DFT results

Within r2SCAN+rVV10, a silicon atom occupying a sulfur lattice site (SiS) in 1T-hafnium disulphide (remark: this charge state isn't settled) is found to have a d_NN(Si–Hf) at q = -1 of 2.64 Å, an off-center distance of the Si dopant, charge state -1 of 0.32 Å, a d_NN(Si–Hf) at q = -2 of 2.56 Å and an off-center distance of the Si dopant, charge state -2 of 0.28 Å.